Simulation summary

Within r²SCAN, Sr₂Ag₂Sn₃ in Cmcm is found to have a states at Fermi level with spin-orbit coupling of 0.36 per eV per atom.